WC run on NiCu2Al [I-4m2] finished: average DOS within approximately ±0.2 eV of the Fermi level = 0.434 states/eV per atom, Fermi velocity averaged over the Fermi surface = 6.586 10⁵ m/s
HISS run on monoclinic Au4BaAs2 [C2/m] finished: average DOS within approximately ±0.2 eV of the Fermi level = 0.180 states/eV per atom
DFT (LDA) run on tetragonal AgNiSc2 [P4/mmm] finished: average DOS within approximately ±0.2 eV of the Fermi level = 0.763 states/eV per atom, Fermi velocity averaged over the Fermi surface = 4.643 10⁵ m/s
r2SCAN+SOC run on La2Ru2Ga2C [C2/m], (100) surface, 12.9 Å film finished: average DOS within approximately ±0.2 eV of the Fermi level = 0.577 states/eV per atom
DFT-r2SCAN run on tetragonal AlAu (001) surface [P4/nmm], 10.5 Å thin film (remark: doubtful) finished: average DOS within approximately ±0.2 eV of the Fermi level = 0.268 states/eV per atom
PBEsol+SOC run on orthorhombic Fe3B (010) surface [Pnma], 6.5 Å thin film finished: average DOS within approximately ±0.2 eV of the Fermi level = 0.850 states/eV per atom, maximum spin magnetic moment on a single atom = 2.533 μB, magnitude of the largest atomic orbital magnetic moment = 0.064 μB
DFT-HSE06 run on monoclinic V2NiS4 (010) surface [C2/m], 4.8 Å thin film finished: average DOS within approximately ±0.2 eV of the Fermi level = 0.379 states/eV per atom
DFT-PBEsol run on Au2Ag3 [R-3m] finished: average DOS within approximately ±0.2 eV of the Fermi level = 0.265 states/eV per atom
rev-vdW-DF2 run on monoclinic SnTi2NbS8 [C2], two-dimensional crystal, 2-layer finished: average DOS within approximately ±0.2 eV of the Fermi level = 0.336 states/eV per atom
DFT-HSE06 run on tetragonal NiPt2 (100) surface [I4/mmm], 6.8 Å thin film finished: average DOS within approximately ±0.2 eV of the Fermi level = 0.359 states/eV per atom, spin polarisation in the vicinity of the Fermi level = -4.35 %, maximum spin magnetic moment on a single atom = 1.437 μB
SCAN+rVV10 run on hexagonal AlB2 (10-11) surface [P6/mmm], 6.1 Å thin film finished: average DOS within approximately ±0.2 eV of the Fermi level = 0.274 states/eV per atom
DFT-PBEsol run on monoclinic Zn7Ag5La (100) surface [C2], 9.1 Å thin film finished: average DOS within approximately ±0.2 eV of the Fermi level = 0.401 states/eV per atom
HSEsol run on tetragonal Ga3ZnCa [I4mm] finished: average DOS within approximately ±0.2 eV of the Fermi level = 0.170 states/eV per atom
DFT-PBEsol run on trigonal AlW2NbN4 (11-20) surface [P3m1], 7.5 Å thin film finished: average DOS within approximately ±0.2 eV of the Fermi level = 0.275 states/eV per atom
DFT-HSE06 run on MoTa4, slab model of the (100) surface, parent-cubic {210} orientation, thickness of about 11 Å, with replacement of the outermost tantalum by nickel finished: average DOS within approximately ±0.2 eV of the Fermi level = 0.725 states/eV per atom
DFT (LDA) run on monoclinic Au5Hf [C2/m] finished: average DOS within approximately ±0.2 eV of the Fermi level = 0.431 states/eV per atom